Computed values

1L arsenene/TiS2; r²SCAN+rVV10; unrelaxed work of separation: 0.251 J/m²; spacing: 3.34 Å; work function of the contact: 5.994 eV; change of vacuum level on adding the sheet: -0.440 eV
LuSi/ZnO (0001) interface; r²SCAN with HSE06 band edges (remark: this method failed its lab check); electron barrier: -0.95 eV; hole barrier: 3.45 eV
crystalline Pt3Ni on amorphous ZrO2; r²SCAN with HSE06 band edges (remark: a learned potential made the glass; doubtful); hole barrier: 2.936 eV
Zr3W on amorphous HfO2; r2SCAN (remark: a learned potential made the glass; this method failed a lab check: effective work function on HfO₂); effective work function: 3.597 eV
SiB3 (100) with a Sc3InN (100) overlayer; r²SCAN+rVV10 (remark: this method failed a lab check: work of separation); work of separation: 3.36 J/m²
P-3m1 CaI2(0001) on Fdd2 Sr3P4(010); r²SCAN+rVV10 with HSE06 band edges; valence offset (film less substrate): -3.09 eV; conduction offset (film less substrate): -0.31 eV
junction between SrxCa1−xTiO3 (x = 0.5) and CaTiO3 on a (001) SrTiO3 substrate; a dielectric-dependent hybrid + spin-orbit coupling; hole barrier from the first layer into the second: 0.164 eV; theoretical first layer's gap: 3.636 eV; theoretical second layer's gap: 3.834 eV
junction between PbTixGe1−xO3 (x = 0.25) and LaxY1−xGaO3 (x = 0.5) on a (001) SrTiO3 substrate; a dielectric-dependent hybrid + spin-orbit coupling; hole barrier from the first layer into the second: 1.249 eV; theoretical first layer's gap: 2.620 eV; theoretical second layer's gap: 5.928 eV
crystalline Nb on amorphous HfO2; r2SCAN (remark: a learned potential made the glass); work function of the parted electrode: 4.463 eV; unrelaxed work of separation: 2.729 J/m²
MgGeO3 (11-1) with a Cu2HgSiSe4 (010) overlayer; r²SCAN+rVV10; work of separation: 0.57 J/m²; shortest distance across: 2.17 Å; interface dipole: 0.41 eV
GaS/Sb2Te3 van der Waals heterostructure; r²SCAN+rVV10 with HSE06 band edges (remark: this method failed a lab check: barrier for holes); hole barrier from the lower sheet into the upper: 1.620 eV
C49-TiSi2/GaAs (001) interface; r²SCAN with HSE06 band edges (remark: this method failed a lab check: a barrier's change between two contacts on one III–V crystal; this method failed a lab check: a barrier's change between two nitrides or other such compounds on Si or Ge); electron barrier: 0.82 eV; hole barrier: 0.41 eV
Pt (001)/WO3 (010); r²SCAN+rVV10; spacing: 2.02 Å
Fm-3m Co(100) on R-3c ScBO3(10-14); r²SCAN+rVV10 with HSE06 band edges (remark: this method failed a lab check: a barrier's change between two metals on one substrate); electron barrier: 1.95 eV; hole barrier: 4.37 eV
P4/nmm AgLaOS(001) on C2/m As2Te3(100); r²SCAN+rVV10 with HSE06 band edges; valence offset (film less substrate): 0.17 eV; conduction offset (film less substrate): 1.90 eV
HgCdTe2 (112) [zincblende (110)]/BaAgSb (10-12) heterojunction; r²SCAN+rVV10 with HSE06 band edges; valence offset (film less substrate): -0.80 eV; conduction offset (film less substrate): -0.72 eV
YF3 (010)/RbLaS2 (10-14) heterojunction; r²SCAN+rVV10 with HSE06 band edges; valence offset (film less substrate): -5.12 eV; conduction offset (film less substrate): 1.77 eV
GaN–amorphous Ta0.7In0.3O2.2 interface; r²SCAN with hybrid band edges (remark: a learned potential made the glass; this method failed a lab check: barrier for electrons); electron barrier: 0.999 eV
Pt (111)/Ti-terminated Ti2AlN (0001); r²SCAN+rVV10; spacing: 2.18 Å
FeP2 (101) with a MgS (100) overlayer; r²SCAN+rVV10; work of separation: 0.72 J/m²; shortest distance across: 2.27 Å; interface dipole: -0.97 eV
Nb3Sn (100) on BaSe (100); r²SCAN+rVV10 with HSE06 band edges (remark: this method failed a lab check: a barrier's change between two metals on one substrate); electron barrier: 0.38 eV; hole barrier: 2.29 eV
4H-SiC–amorphous Hf0.7Zn0.3O1.7 interface; r2SCAN (remark: a learned potential made the glass); insulator density: 8.303 g/cm³; insulator's optical permittivity: 4.085
cubic ZnS (110) with a Ni3B (011) overlayer; r²SCAN+rVV10 (remark: this method failed a lab check: work of separation); work of separation: 1.98 J/m²
InN (11-20)/LiAlGe (110) heterojunction; r²SCAN+rVV10 with HSE06 band edges; valence offset (film less substrate): -1.39 eV; conduction offset (film less substrate): -1.04 eV
HfRu (110) on SiC (110) (F-43m); r²SCAN+rVV10 with HSE06 band edges (remark: this method failed a lab check: a barrier's change between two metals on one substrate); electron barrier: -0.04 eV; hole barrier: 2.26 eV
MoSi2/BAs (110) interface; r2SCAN; interface energy: 2.01 J/m²
Mo3Co on amorphous HfSiO4; r2SCAN (remark: a learned potential made the glass); work function of the parted electrode: 3.961 eV; unrelaxed work of separation: 1.662 J/m²
B (01-12) with a Pd3B (110) overlayer; r²SCAN+rVV10; shortest distance across: 1.74 Å; interface dipole: -0.13 eV
YSn3/AlN (000-1) interface; r²SCAN with HSE06 band edges (remark: this method failed its lab check); electron barrier: 1.92 eV; hole barrier: 3.69 eV
crystalline Re3Zn on amorphous Al2O3; r2SCAN (remark: a learned potential made the glass); work function of the parted electrode: 5.015 eV; unrelaxed work of separation: 1.518 J/m²
copper–vanadium interface; r2SCAN; interface energy: 0.60 J/m²; work of separation: 3.613 J/m²
Cu3Au (111)/AlF3 (10−10); r²SCAN+rVV10; spacing: 2.42 Å